First-principles data

PBEsol+DMFT gives VSn$_{3}$S$_{3}$Se$_{5}$ [Pm] a largest lasting moment of a d shell in the paramagnet of 0.935 μB, a largest instantaneous moment of a d shell of 1.921 μB and a mass enhancement of the quasiparticles of 1.778.

MACE-MPA-0 (machine-learned potential) predicts that LaCeMn2Al6 [Fm-3m] has a shear modulus (Hill average) of 62.39 GPa, a Young's modulus (Hill average) of 153.8 GPa, an elastic constant C11 of 236.2 GPa, an elastic constant C12 of 25.61 GPa, an elastic constant C44 of 43.33 GPa and a Poisson's ratio (Hill average) of 0.232.

r2SCAN meta-GGA predicts that Hf$_{5}$TiC$_{2}$N$_{4}$ [C2/m] (biaxial ε$_{∥}$ = +1%, (001) plane) has a lattice constant a of 16.68 Å, a lattice constant b of 3.221 Å, a lattice constant c of 5.526 Å, a density of 12.10 g/cm³, a mean distance to the nearest neighbour of 2.241 Å and a shortest distance from C to its first shell of neighbours of 2.220 Å.

HSE06 hybrid DFT predicts that InGaPSb [P$\bar{4}$m2] has a computed smallest direct gap of 0.437 eV.